Crystal	Symmetry	System	Functional	Remark	Result
HFeSe2	Pnnm	+2.4% biaxial strain in the (001) plane	PBEsol	-	largest Se–ligand distance in the first coordination shell 1.719 Å; perpendicular strain ε⊥ along the (001) normal -1.590 %
VNbO4	Cmmm	spins ferromagnetic	PBEsol	doubtful	maximum local spin moment 1.183 μB
CdHgZn₆S₈	P3m1, #156	-	PET-OMAD-S (machine-learned potential)	-	E_form -0.7 eV per atom
AgLi₃H₈N₄	I4̄, #82	-	PET-MAD-S 1.6 (machine-learned potential)	-	cell volume per atom 9 Å^3/atom